{"formula": "TiPtSi2", "sg": "Pmn21", "case": "(100) surface, 8.0 Å film", "xc": "DFT (PBEsol)", "density of states N(E) averaged over approximately EF ± 0.2 eV [states/eV per atom]": 0.515}
{"formula": "CrB-type nickel monoboride", "case": "(001)-oriented surface, film 10.4 angstroms in thickness", "xc": "DFT-LDA", "density of states N(E) averaged over approximately EF ± 0.2 eV [states/eV per atom]": 0.273}
{"formula": "TaHfSe4", "sg": "P2/m, #10", "xc": "r2SCAN+rVV10", "density of states N(E) averaged over approximately EF ± 0.2 eV [states/eV per atom]": 0.334}
{"formula": "Si2CGe", "sg": "R3m", "xc": "revPBE", "density of states N(E) averaged over approximately EF ± 0.2 eV [states/eV per atom]": 0.234, "mean magnitude of the group velocity on the Fermi surface [10⁵ m/s]": 8.192}
{"formula": "Ni2Cu3", "sg": "C2/m", "xc": "PW91", "density of states N(E) averaged over approximately EF ± 0.2 eV [states/eV per atom]": 0.784, "highest spin magnetic moment among all atomic sites [μ_B]": 0.000}
{"formula": "Pb2Sn2S3Se3", "sg": "C2/m", "case": "sheet, 2 layers", "xc": "rVV10", "remark": "doubtful: the average over energy may be far from the value at the Fermi level itself, and can even change the other way", "density of states N(E) averaged over approximately EF ± 0.2 eV [states/eV per atom]": 0.515}
{"formula": "PtPdGeSi", "sg": "Pmn21", "xc": "DFT (PBEsol)", "density of states N(E) averaged over approximately EF ± 0.2 eV [states/eV per atom]": 0.244}
{"formula": "SbVSe4", "sg": "P2/m, #10", "case": "atomically thin sheet, layer count 2", "xc": "DFT-LDA", "remark": "doubtful: the cells may differ in a second way, such as a distortion that only some of them made, so their differences needn't come from the stated change", "density of states N(E) averaged over approximately EF ± 0.2 eV [states/eV per atom]": 0.388, "highest spin magnetic moment among all atomic sites [μ_B]": 0.000}
{"formula": "perovskite TiYO3", "case": "(100)-oriented surface, film 11.4 angstroms in thickness", "xc": "DFT (PBEsol)", "density of states N(E) averaged over approximately EF ± 0.2 eV [states/eV per atom]": 0.304, "near-EF spin polarization [%]": 91.94, "highest spin magnetic moment among all atomic sites [μ_B]": 0.799}
{"formula": "CdSe", "sg": "Fm-3m", "case": "(001) surface, 8.6 Å film", "xc": "PW91", "remark": "doubtful", "density of states N(E) averaged over approximately EF ± 0.2 eV [states/eV per atom]": 0.196}
{"formula": "niobium(IV) carbide", "case": "thin film exposing the (0001) face, about 9 Å thick, with indium in place of the outermost niobium", "xc": "DFT (PBEsol)", "density of states N(E) averaged over approximately EF ± 0.2 eV [states/eV per atom]": 0.184}
{"formula": "YPb3", "sg": "Pm-3m", "case": "(111) surface, 17.0 Å film", "xc": "DFT (PBE)", "remark": "doubtful", "density of states N(E) averaged over approximately EF ± 0.2 eV [states/eV per atom]": 0.742}